LAK on r²SCAN geometries run on amorphous In-Zn-O with In:Zn = 1:3, O atom (bonded to 3 In and 1 Zn; 3.95 Å from the defect) at an O vacancy holding one H (charge +1; as H on metal; the missing O was bonded to 3 In and 1 Zn; nearest metals Zn at 2.0 Å, In at 2.1 Å, In at 2.2 Å, In at 2.7 Å and Zn at 2.8 Å) (remark: such values missed their lab check; a learned potential made the glass) finished: oxygen-17 quadrupolar coupling C_Q = -3.92 MHz
PBE0-D3(BJ) run on gas-phase reaction Cu(NEt2) → CuH + EtN=CHMe (remark: not checked against measurements) finished: reaction enthalpy at 298 K = 61.3 kJ mol⁻¹, reaction entropy ΔSr (298 K, 1 bar) = 154 J/(mol K)
ωB97M-V//ωB97X-D3(BJ) run on gas-phase F-loss channel [CFBr]⁺ → [CBr]⁺ + F (remark: not checked against measurements) finished: dissociation energy at 0 K = 3.91 eV
transition-state theory on r²SCAN+rVV10 run on bare Ru(0001), reaction HfCl4 → HfCl3* + Cl* at a full inhibitor layer of acetic acid (bound by AcOH → C2H3O2* + ½ H2; 7.6 per nm²), less one molecule per cell,, 1.57 nm² cell, gas at 10 Pa (remark: not checked against measurements; the inhibitors move aside, over an unknown barrier; with estimated vibrations) finished: log10 A (s⁻¹), reaction from the adsorbed state, 250 °C = 13.1, log10(k/s⁻¹) from the adsorbed state at 250 °C = 5.3
RPBE//r²SCAN+rVV10 run on HBr-adsorbed a-InGaZnO4 (3.4 HBr/nm², initially bare surface), removal of one surface atom as ZnBr2(g), 1.16 nm² surface cell (remark: not checked against measurements; a rebuilt layer, which a real surface needn't reach; an upper bound; one patch of a glass that a learned potential made) finished: ΔE_removal at the most favorable site found, with any ligands drawn from the surface = 2.30 eV
B2GP-PLYP-D3(BJ)//ωB97X-D3(BJ) run on polar dissociation of an isolated RuOBr3 molecule to RuBr3⁺ and O⁻ by electron impact (remark: not checked against measurements; a ground state's spin is unsure) finished: minimum energy thermochemically required for the reaction at 0 K = 12.20 eV
PBE0-D3(BJ)//ωB97X-D3(BJ) run on gas-phase dissociation ZnEt2(NH3) → ZnEt2 + NH3 (remark: not checked against measurements) finished: BDE(0 K) = 0.32 eV
ωB97M-V//r²SCAN+rVV10 run on iPrOH adsorbed on hydroxylated wurtzite ZnO(10-10), with 3.0 terminal OH, 3.0 bridging OH and 3.0 H2O per nm², not dissociated, surface concentration 0.75E14 cm-2 (remark: not checked against measurements) finished: adsorption energy E_ads (negative = exothermic) = -0.79 eV
RPBE on rescaled rev-vdW-DF2 geometries run on I in place of one Al atom 4.9 Å below the Al/Sc-terminated Al3Sc(111) surface (remark: the same calculation in rev-vdW-DF2 missed its lab check on pure metals) finished: substitutional formation energy E_f (μ_I from gaseous HI minus 1/2 H2, μ_Al from bulk solid Al) = 2.58 eV
PBEsol + defect scattering theory run on Al2 Lu1 (Fd-3m, no. 227), vacancy on the Lu sublattice (V_{Lu}) (remark: not checked against measurements) finished: residual resistivity per atomic percent in the dilute limit = 28.4 μΩ cm per at.%
RPBE run on isolated Cu adatom on Ta(110) with 25% Sb in the top layer (remark: the same calculation in r2SCAN+rVV10 missed its lab check on metal adatoms; probably depends on the cell's size; the added element's arrangement is assumed) finished: adatom adsorption energy E_ads (gas-phase atom as zero, negative if bound) = -2.971 eV
HSE06 run on sinoite (Si2N2O), H–vacancy defect pair (H_{i}–V_{N}), charge -1, spin 1/2, about C1 symmetry, nucleus: Si with 1 O at 1.65 Å, 2 N at 1.75 to 1.77 Å and 1 Si at 2.52 Å, 3.11 Å from the atom with the most spin (remark: this charge is never the stable one; the isotropic part lacks core polarization) finished: ²⁹Si isotropic hyperfine coupling constant = -377 MHz, anisotropic part b of the silicon-29 hyperfine interaction (where A∥ = a + 2b) = -18.4 MHz